First-principles data

BiHfSr2O6(010) [P21/c, #14], 11.9 Å film / GGA-PBEsol / conduction band minimum below the vacuum level 4.07 eV
ZrSnO4 [C2/c], (001) surface, 3.8 Å film / HSE / conduction band minimum below the vacuum level 3.40 eV
Al2SiSe(110) [I-42d, #122], 10.1 Å film / r2SCAN+D3(BJ) / conduction band minimum below the vacuum level 4.50 eV
NiSrH6(11-20) [R-3m, #166], 9.3 Å film / HSEsol+SOC / conduction band minimum below the vacuum level 3.24 eV
ScBr3 [R-3], sheet, 4 layers / HSE06+D3 (remark: doubtful: the cell may not be fully relaxed) / conduction band minimum below the vacuum level 3.66 eV
SbTeBr [P3m1, #156], atomically thin sheet, 2 layers / LAK (remark: doubtful) / conduction band minimum below the vacuum level 5.80 eV
AsS2 [C2], sheet, 2 layers / r2SCAN+D3(BJ) (remark: doubtful: the cells may differ in a second way, such as a distortion that only some of them made, so their differences needn't come from the stated change) / conduction band minimum below the vacuum level 3.56 eV
lithium hexahydridoplatinate(IV) [Fm-3m, #225], (111) face, 7.6 Å film / HISS / conduction band minimum below the vacuum level 2.35 eV
HgGeSe [Pmn21], (100) surface, 9.7 Å film / HISS / conduction band minimum below the vacuum level 4.20 eV
TiRbSe2, (001)-oriented slab, about 8 Å thick (on the ordered crystal's own axes), with Te for the outermost Se / LDA / conduction band minimum below the vacuum level 4.24 eV
BiCuSeTe, atomically thin sheet / r²SCAN / conduction band minimum below the vacuum level 4.55 eV
RuCa2H6(111) [Fm-3m, #225], 16.4 Å film / r²SCAN / conduction band minimum below the vacuum level 1.28 eV
Sn2TeSe6, Se_Sn^0 defect in a sheet, 27-atom cell / HSE (remark: doubtful) / conduction band minimum below the vacuum level 4.76 eV
Sr2AsCl(11-20) [R-3m, #166], 6.7 Å film / r2SCAN+SOC / conduction band minimum below the vacuum level 2.65 eV
Ge3AsP2 [C2/m, #12], atomically thin sheet, 1 layer / LDA / conduction band minimum below the vacuum level 3.94 eV
Sr5N2S2(010) [C2/m, #12], 4.9 Å film / HSE / conduction band minimum below the vacuum level 1.94 eV